Crystal & System & Functional & Remark & Result \\
\hline
dried amorphous SiO2, with strained, exposed Si and 1.4 free OH per nm² & Cl atom (in Cl5Ta; bonded to Ta, and to Si of the surface) of reacted TaCl5 (inserted into a surface Si-O bond), coverage 0.69 per nm² & HSE06 ΔSCF on r2SCAN+rVV10 geometries & not checked against measurements; one small patch, and a learned potential made the glass; the surface is metastable, as it has a lower form; other products may be lower & core-level Cl 2p3/2 binding-energy shift (relative to Cl bonded to Ta in gaseous TaCl5, the mean over its unlike such atoms) 0.18 eV \\
Ir(111), with a quarter layer of O in fcc hollows (2×2) & Cl atom (in Cl5W; bonded to W; Cl-W 2.32 Å) of reacted WCl6 (split into Cl5W (on Ir and O) and Cl (on Ir)), coverage 0.98 per nm² & PBEsol ΔSCF on r2SCAN+rVV10 geometries & not checked against measurements; other products may be lower & core-level Cl 2p3/2 binding-energy shift (relative to Cl bonded to W in gaseous WCl6, after adding the adsorbate-free surface's work function) -2.13 eV \\
bare RuAl(110) & Cl atom (in BCl2; bonded to B, and to Ru of the surface; one of 2 alike) of reacted BCl3 (split into BCl2 (on Ru) and Cl (on Al and Ru)), coverage 1.00 per nm² & r2SCAN ΔSCF on r2SCAN+rVV10 geometries & not checked against measurements; other products may be lower & core-level Cl 2p3/2 binding-energy shift (relative to Cl bonded to B in gaseous BCl3, after adding the adsorbate-free surface's work function) -2.92 eV; initial-state part of the Cl 2p3/2 shift (relative to Cl bonded to B in gaseous BCl3, after adding the adsorbate-free surface's work function) 0.23 eV; final-state (screening) part of the Cl 2p3/2 shift (relative to Cl bonded to B in gaseous BCl3, after adding the adsorbate-free surface's work function) -3.15 eV \\
fully oxygen-covered TiN(111), with the O adatoms extending the N sublattice and a third of them carrying H & Cl atom (bonded to Mo, and to Ti of the surface; Cl-Mo 2.37 Å, Cl-surface Ti 2.55 Å) of intact adsorbed MoOCl4, adsorbate coverage of 1.08 per nm² & RPBE ΔSCF on r2SCAN+rVV10 geometries & not checked against measurements; an idealized termination; a bond of the surface opens & core-level Cl 2p3/2 binding-energy shift (relative to Cl bonded to Mo in gaseous MoOCl4, after adding the adsorbate-free surface's work function) -3.39 eV \\
bare Mo(110) slab & Cl atom (in Cl4W; bonded to W, and to 2 Mo of the surface) of the adsorbed product of the step WCl5 → WCl4* + Cl*, adsorbate coverage of 0.89 per nm² & PBEsol ΔSCF on r2SCAN+rVV10 geometries & not checked against measurements; the product may have lower forms & core-level Cl 2p3/2 binding-energy shift (relative to Cl bonded to H in gaseous HCl, after adding the adsorbate-free surface's work function) -3.37 eV \\
Si$_{0.5}$Ge$_{0.5}$(100)-(2×1) with the dangling bond of every dimer atom saturated by one H & Cl atom (bonded to Zr; one of 4 alike) of intact adsorbed ZrCl4, adsorbate coverage of 0.82 per nm² & PBEsol ΔSCF on r2SCAN+rVV10 geometries & not checked against measurements; one random arrangement of the alloy & core-level Cl 2p3/2 binding-energy shift (relative to Cl bonded to Zr in gaseous ZrCl4) -1.84 eV \\
p(2×2) asymmetric-dimer reconstruction of clean Si(100) & Cl atom (bonded to Al, and to Si of the surface; one of 2 alike) of intact adsorbed AlMeCl2, adsorbate coverage of 0.85 per nm² & PBEsol ΔSCF on r2SCAN+rVV10 geometries & not checked against measurements; at best metastable, as a reacted form is lower & core-level Cl 2p3/2 binding-energy shift (relative to Cl bonded to Al in gaseous AlMeCl2) -1.16 eV \\
amorphous Al2O3 with 7.2 OH per nm² & Cl atom (bonded to Hf; accepting an H bond from O; Cl-Hf 2.50 Å) of intact adsorbed HfCl4, coverage 0.90 per nm² & PBEsol ΔSCF on r2SCAN+rVV10 geometries & not checked against measurements; one small patch, and a learned potential made the glass; the surface is metastable, as it has a lower form; a bond of the surface opens & core-level Cl 2p3/2 binding-energy shift (relative to Cl bonded to Hf in gaseous HfCl4) -2.66 eV \\
hydroxylated m-HfO$_2$($\bar{1}$11) with terminal and bridging OH coverages of 2.3 and 2.3 nm⁻² & Cl atom (in C3H7Cl2Si; bonded to Si; accepting an H bond from O) of reacted Si(nPr)Cl3 (split into C3H7Cl2Si (on Hf and O) and Cl (on Hf)), adsorbate coverage of 0.76 per nm² & HSE06 ΔSCF on r2SCAN+rVV10 geometries & not checked against measurements; other products may be lower & core-level Cl 2p3/2 binding-energy shift (relative to Cl bonded to Si in gaseous Si(nPr)Cl3) -1.03 eV \\
bare C54-TiSi2(001) & Cl atom (bonded to Si; one of 2 alike) of intact adsorbed SiCl4, coverage 0.64 per nm² & RPBE ΔSCF on r2SCAN+rVV10 geometries & not checked against measurements; the thin slab distorts; the surface is metastable, as it has a lower form; at best metastable, as a reacted form is lower; a charge-transfer final state, so the main line may lie higher & core-level Cl 2p3/2 binding-energy shift (relative to Cl bonded to Si in gaseous SiCl4, after adding the adsorbate-free surface's work function) -2.03 eV \\
bare CoSi2(111), ending in a Si-Co-Si trilayer & Cl atom (in Cl3Zr; bonded to Zr) of reacted ZrCl4 (split into Cl3Zr (on Co and Si) and Cl (on Co and Si)), coverage 0.91 per nm² & RPBE ΔSCF on r2SCAN+rVV10 geometries & not checked against measurements; other products may be lower & core-level Cl 2p3/2 binding-energy shift (relative to Cl bonded to Zr in gaseous ZrCl4, after adding the adsorbate-free surface's work function) -2.70 eV \\
clean NiSi(010) surface (indexed in Pnma with b as the shortest axis) & Cl atom (bonded to Ta, and to Si of the surface) of intact adsorbed TaCl5, adsorbate coverage of 0.89 per nm² & PBEsol ΔSCF on r2SCAN+rVV10 geometries & not checked against measurements; the thin slab distorts; the surface is metastable, as it has a lower form; at best metastable, as a reacted form is lower & core-level Cl 2p3/2 binding-energy shift (relative to Cl bonded to Ta in gaseous TaCl5, 2.32 Å from its heavy neighbour, after adding the adsorbate-free surface's work function) -1.41 eV \\
pristine NiAl(110) & Cl atom (bonded to Mo, and to Al of the surface; Cl-Mo 2.68 Å, Cl-surface Al 2.25 Å) of intact adsorbed MoOCl4, adsorbate coverage of 1.08 per nm² & RPBE ΔSCF on r2SCAN+rVV10 geometries & not checked against measurements; may be in another magnetic state; at best metastable, as a reacted form is lower & core-level Cl 2p3/2 binding-energy shift (relative to Cl bonded to Mo in gaseous MoOCl4, after adding the adsorbate-free surface's work function) -2.73 eV \\
pristine GaN(10$\bar{1}$0) & Cl atom (in Cl2MoO2; bonded to Mo, and to Ga of the surface) of reacted MoO2Cl2 (split into ClMoO2 (on Ga and N) and Cl (on Ga)), adsorbate coverage of 1.01 per nm² & PBEsol ΔSCF on r2SCAN+rVV10 geometries & not checked against measurements; other products may be lower & core-level Cl 2p3/2 binding-energy shift (relative to Cl bonded to Mo in gaseous MoO2Cl2) -2.63 eV \\
(2×2)-O_hcp/Ru(0001) at θ_O = 0.25 & Cl atom (bonded to H, and to Ru of the surface; donating an H bond to O) of intact adsorbed HCl, adsorbate coverage of 0.99 per nm² & r2SCAN ΔSCF on r2SCAN+rVV10 geometries & not checked against measurements; at best metastable, as a reacted form is lower & core-level Cl 2p3/2 binding-energy shift (relative to Cl bonded to H in gaseous HCl, after adding the adsorbate-free surface's work function) -1.82 eV; initial-state part of the Cl 2p3/2 shift (relative to Cl bonded to H in gaseous HCl, after adding the adsorbate-free surface's work function) 1.59 eV; final-state (screening) part of the Cl 2p3/2 shift (relative to Cl bonded to H in gaseous HCl, after adding the adsorbate-free surface's work function) -3.41 eV \\
bare bixbyite Y2O3(111) & Cl atom (bonded to 3 Y of the surface) of reacted MoO2Cl2 (split into ClMoO2 (on O and Y) and Cl (on Y)), coverage 0.52 per nm² & r2SCAN ΔSCF on r2SCAN+rVV10 geometries & not checked against measurements; other products may be lower & core-level Cl 2p3/2 binding-energy shift (relative to Cl bonded to Mo in gaseous MoO2Cl2) -3.36 eV; initial-state part of the Cl 2p3/2 shift (relative to Cl bonded to Mo in gaseous MoO2Cl2) -2.38 eV; final-state (screening) part of the Cl 2p3/2 shift (relative to Cl bonded to Mo in gaseous MoO2Cl2) -0.98 eV \\